With the study of adsorption in BEEF-vdW (on RPBE's structures), we obtain for the (001) surface plane of ordered Hf₀.₅Zr₀.₅Au (P4mm, No. 99) (slab: large) a spread of the adsorption energy of H over BEEF-vdW's ensemble of 0.09 eV, a spread of the adsorption energy of OH over BEEF-vdW's ensemble of 0.18 eV and a spread of the adsorption energy of H less that of OH over BEEF-vdW's ensemble of 0.22 eV.